First-principles data

- defect complex of an oxygen vacancy and an added fluorine atom near the a-Al2O3/a-InGaZn4O7 heterointerface, 6.4 Å into the amorphous InGaZn4O7 from interface 1: HSE06 (remark: one site in one model; not checked against measurements) binding energy versus interstitial F 7.0 Å into amorphous InGaZn4O7, positive if bound, n-type limit with E_F at the a-InGaZn4O7 CBM 0.66 eV